Calculated properties

Crystal & System & Method & Remark & Result \\
\hline
Si(100)-(2×1), with one H on each dimer atom & etch step (*Ge)2(*SiH)SiF + HF(g) → (*Ge)2SiF2 + *SiH2 (HF breaking the Si-Si dimer bond; Ge in place of two of the site's Si neighbours), 1.18 nm² cell & rev-vdW-DF2//r2SCAN+rVV10 & not checked against measurements & binding energy of the reactant on the surface before reaction (negative if bound) -0.33 eV; reaction energy referenced to the separated reactants -1.43 eV \\
reduced-density amorphous InGaZnO4 (ρ = 5.24 g cm⁻³) & In atom (neighbours O at 2.06, 2.10, 2.18, 2.50 and 2.52 Å; H at 1.79 Å; nearest metal Zn at 3.16 Å; 1.79 Å from the defect) at interstitial H (charge -1; as H on metal; nearest metals In at 1.8 Å, In at 1.9 Å, Zn at 2.6 Å, Ga at 2.8 Å and In at 3.4 Å) & DFT (r2SCAN) & such values missed their lab check, which had only other elements; a learned potential made the glass; usually not the lowest form at this charge; includes a lasting rearrangement of the glass & ¹¹⁵In NMR quadrupolar coupling parameter C_Q -271 MHz; electric-field-gradient (EFG) asymmetry η 0.76 \\